DFT results

Q: What does ωB97M-V/SMD//B3LYP-D4 give for the first reaction intermediate as aqueous H2O2 oxidizes the In-P bond of In(OH)2(H2O)-PH2 (an InP cluster model) (no further explicit waters, etchant at 1 mol/L, multistep oxidation; at this point: with the bond whole and no new group other than water on the metal)?
A: The In-P WBO (bond to leaving group) is 0.57, the intrinsic atomic orbital (IAO) charge on the In center is 1.52 e and the partial charge on the leaving phosphorus from intrinsic atomic orbital analysis is 0.23 e.